Simulation summary

| Compound | System | Functional | Remark | Result |
|---|---|---|---|---|
| W_4 on clean monoclinic ZrO2(-111) | lowest form found, unreacted with the surface | r2SCAN+rVV10 | this method missed its lab check | energy per atom relative to the bulk metal 3.22 eV; binding energy per atom against free atoms (positive if bound) 5.14 eV |
| a 6-atom Co cluster on hydroxylated monoclinic HfO2(-111), with 2.3 terminal OH and 2.3 bridging OH per nm² | lowest form found, unreacted with the surface | r2SCAN+rVV10 | this method missed its lab check; rests on an intact structure that is metastable against reacting with the surface; the reference is hcp Co, though this method puts fcc lower | energy per atom relative to the bulk metal 1.80 eV |
| Al2 supported on trimethylsilylated α-cristobalite SiO2(101) with OSiMe3 and OH surface densities of 2.4 and 2.4 nm⁻², respectively | lowest form found, unreacted with the surface | PBEsol | the same calculation in r2SCAN+rVV10 missed its lab check; may include a change of the surface itself; an atom lies within the surface | energy per atom relative to the bulk metal 2.66 eV; binding energy per atom against free atoms (positive if bound) 1.15 eV |
| cluster of 5 palladium atoms on the otherwise adsorbate-free (110) face of rutile TiO2 | lowest form found, unreacted with the surface | r2SCAN+rVV10 | this method missed its lab check; this method wrongly makes the bulk metal magnetic; depends on the slab's thickness | energy per atom relative to the bulk metal 1.40 eV |
| a 5-atom Pd cluster on Si(111), with one CH3 on each top Si atom | lowest form found, unreacted with the surface | r2SCAN+rVV10 | this method missed its lab check; an atom lies within the surface; the lowest form lies wholly beneath the top layer; rests on an intact structure that is metastable against reacting with the surface; this method wrongly makes the bulk metal magnetic; the flat form isn't level | energy per atom relative to the bulk metal 0.69 eV |
| a 3-atom Mg cluster on bare β-Si3N4(0001) | lowest form found, unreacted with the surface | r2SCAN+rVV10 | this method missed its lab check; the surface is metastable, as it has a lower form | energy per atom relative to the bulk metal -1.63 eV; binding energy per atom against free atoms (positive if bound) 3.44 eV |
| Au_3 on F-terminated TiN(111), F filling every site of the next N layer | lowest form found, unreacted with the surface | r2SCAN+rVV10 | this method missed its lab check; rests on an intact structure that is metastable against reacting with the surface; an idealized termination | energy per atom relative to the bulk metal 2.18 eV; binding energy per atom against free atoms (positive if bound) 1.64 eV |
| Co_2 on Ge(100)-(2×1) fully terminated by H at one H per dimer atom | lowest form found, including any reaction with the surface | r2SCAN+rVV10 | this method missed its lab check; it reacts with the surface, and a lower structure may well be missing; the reference is hcp Co, though this method puts fcc lower | energy per atom relative to the bulk metal 1.71 eV |